r²SCAN predicts that AlLaO$_{6}$Y$_{2}$ [Cmc2$_{1}$] has a ΔE$_{mix}$ vs. Cmc21 La$_{3}$AlO$_{6}$ and Cmc21 Y$_{3}$AlO$_{6}$ of 9.122 meV/atom.